Calculated properties

## thermal ALD of TaSi2 on Si-terminated TaSi2(10-12) from Ta(N(CH3)2)5, then SiH2I2, doses: 10 Pa for 2 s then 100 Pa for 10 s, with 5 s purges
a mean-field microkinetic model on optB88-vdW//rev-vdW-DF2 (worse than guessing on published processes) results
remark: this model missed its lab check; the model has no sink for the precursor's carbon, so any that stays limits growth; saturation is unsure, as dense layers rebuild the surface; no growth of TaSi2, with solid Si3N4 favoured; that may be false, as this functional puts deposition too far uphill
net Si growth per cycle (100 °C): 0.00 atoms/nm²
net Ta growth per cycle (100 °C): 0.00 atoms/nm²
net Si growth per cycle (300 °C): 0.00 atoms/nm²
net Ta growth per cycle (300 °C): 0.00 atoms/nm²